First-principles data

Task: estimate the Stillinger-Weber (force field) result for ordered Cd0.5Zn0.5S (space group P3m1).
Answer: bulk modulus 79 GPa

Q: What does PBE give for HgZn5S4Se2 (space group Cm) (+0.5% biaxial strain in the (001) plane)?
A: The hole effective mass (harmonic mean over directions) is 0.347 m_0, the strain energy per atom is 0.423 meV per atom and the mean in-plane stress σ∥ (positive = tensile) is 0.605 GPa.

Q: What does GFN1-xTB (tight binding) give for Ge1 N8 Si4 Ti1 (space group I-4)?
A: The Hill shear modulus is 76.80 GPa, the Hill Young's modulus EH is 202.0 GPa, the C11 is 253.1 GPa, the C12 is 153.3 GPa and the C13 is 143.3 GPa.

Task: estimate the SevenNet-0 (machine-learned potential) result for Cu5 Ta3 (space group P-6m2).
Answer: atomic volume 15 Å3/atom